Q: What does DFT-PBEsol give for orthorhombic Y<sub>2</sub>MnV<sub>3</sub>Al<sub>4</sub>C<sub>2</sub> (Fmmm) (remark: not the ground state)?
A: The aggregate compressional wave velocity V<sub>P</sub> is 7.036 km s⁻¹, the transverse sound velocity v<sub>t</sub> of the polycrystalline aggregate is 4.015 km s⁻¹ and the Debye temperature derived from elastic moduli is 537.9 K.

Task: estimate the MACE-MPA-0 (machine-learned potential) result for ZrCu3S4 (P-43m).
Answer: aggregate compressional wave velocity V<sub>P</sub> 3.963 km s⁻¹, transverse sound velocity v<sub>t</sub> of the polycrystalline aggregate 2.353 km s⁻¹ and Debye temperature derived from elastic moduli 278.6 K

Q: What does DFT-PBEsol give for cubic Ag<sub>3</sub>AsSe<sub>4</sub> (P-43m)?
A: The aggregate compressional wave velocity V<sub>P</sub> is 3.498 km s⁻¹, the transverse sound velocity v<sub>t</sub> of the polycrystalline aggregate is 1.333 km s⁻¹ and the Debye temperature derived from elastic moduli is 153.4 K.

Q: What does PET-OMAD-S (machine-learned potential) give for cubic YCu<sub>2</sub>Sn (Fm-3m)?
A: The aggregate compressional wave velocity V<sub>P</sub> is 4.152 km s⁻¹, the transverse sound velocity v<sub>t</sub> of the polycrystalline aggregate is 2.049 km s⁻¹ and the Debye temperature derived from elastic moduli is 263.9 K.

Task: estimate the SevenNet-0 (machine-learned potential) result for cubic K<sub>2</sub>BiRuO<sub>6</sub> (Fm-3m).
Answer: aggregate compressional wave velocity V<sub>P</sub> 5.448 km s⁻¹, transverse sound velocity v<sub>t</sub> of the polycrystalline aggregate 3.035 km s⁻¹ and Debye temperature derived from elastic moduli 409.9 K

Task: estimate the DFT-PBEsol result for tetragonal Y<sub>3</sub>LuZn<sub>2</sub>In<sub>2</sub> (P-4m2).
Answer: aggregate compressional wave velocity V<sub>P</sub> 4.030 km s⁻¹, transverse sound velocity v<sub>t</sub> of the polycrystalline aggregate 2.229 km s⁻¹ and Debye temperature derived from elastic moduli 258.4 K

Task: estimate the DFT-PBEsol result for Ba2CaPb3S6 (C2/m).
Answer: aggregate compressional wave velocity V<sub>P</sub> 3.959 km s⁻¹, transverse sound velocity v<sub>t</sub> of the polycrystalline aggregate 2.199 km s⁻¹ and Debye temperature derived from elastic moduli 242.3 K

Q: What does DFT-PBEsol give for monoclinic Fr<sub>3</sub>Cs<sub>3</sub>H<sub>2</sub>F<sub>4</sub> (C2/m)?
A: The aggregate compressional wave velocity V<sub>P</sub> is 2.353 km s⁻¹, the transverse sound velocity v<sub>t</sub> of the polycrystalline aggregate is 1.294 km s⁻¹ and the Debye temperature derived from elastic moduli is 140.6 K.

Task: estimate the DFT-PBEsol result for tetragonal Pd<sub>2</sub>CoAu (P4/mmm).
Answer: aggregate compressional wave velocity V<sub>P</sub> 4.578 km s⁻¹, transverse sound velocity v<sub>t</sub> of the polycrystalline aggregate 2.195 km s⁻¹ and Debye temperature derived from elastic moduli 303.1 K

Task: estimate the DFT-PBEsol result for monoclinic Cd<sub>3</sub>Al<sub>3</sub>Sb<sub>2</sub>AsSe<sub>3</sub> (Cm).
Answer: aggregate compressional wave velocity V<sub>P</sub> 4.181 km s⁻¹, transverse sound velocity v<sub>t</sub> of the polycrystalline aggregate 2.182 km s⁻¹ and Debye temperature derived from elastic moduli 241.4 K

Task: estimate the SG4 result for rhombohedral Rb<sub>2</sub>I<sub>2</sub>BrCl<sub>3</sub> (R3m).
Answer: aggregate compressional wave velocity V<sub>P</sub> 1.879 km s⁻¹, transverse sound velocity v<sub>t</sub> of the polycrystalline aggregate 0.977 km s⁻¹ and Debye temperature derived from elastic moduli 99.64 K

Task: estimate the SevenNet-l3i5 (machine-learned potential) result for cubic Ni<sub>2</sub>PbO<sub>4</sub> (Fd-3m).
Answer: aggregate compressional wave velocity V<sub>P</sub> 4.915 km s⁻¹, transverse sound velocity v<sub>t</sub> of the polycrystalline aggregate 1.987 km s⁻¹ and Debye temperature derived from elastic moduli 290.5 K

Task: estimate the PET-MAD-S 1.6 (machine-learned potential) result for cubic potassium hexafluoroplatinate (Fm-3m).
Answer: aggregate compressional wave velocity V<sub>P</sub> 2.957 km s⁻¹, transverse sound velocity v<sub>t</sub> of the polycrystalline aggregate 1.688 km s⁻¹ and Debye temperature derived from elastic moduli 223.9 K

Q: What does DFT-PBEsol give for Sc6In4AlGa (I4/mmm)?
A: The aggregate compressional wave velocity V<sub>P</sub> is 4.946 km s⁻¹, the transverse sound velocity v<sub>t</sub> of the polycrystalline aggregate is 2.851 km s⁻¹ and the Debye temperature derived from elastic moduli is 344.3 K.

Task: estimate the DFT-PBEsol result for orthorhombic La<sub>4</sub>Zn<sub>4</sub>AsP<sub>3</sub> (Imm2).
Answer: aggregate compressional wave velocity V<sub>P</sub> 4.961 km s⁻¹, transverse sound velocity v<sub>t</sub> of the polycrystalline aggregate 2.913 km s⁻¹ and Debye temperature derived from elastic moduli 351.1 K

Task: estimate the DFT-PBEsol result for orthorhombic Tl<sub>2</sub>H<sub>2</sub>IBr<sub>3</sub> (Fmm2).
Answer: aggregate compressional wave velocity V<sub>P</sub> 2.082 km s⁻¹, transverse sound velocity v<sub>t</sub> of the polycrystalline aggregate 1.064 km s⁻¹ and Debye temperature derived from elastic moduli 116.7 K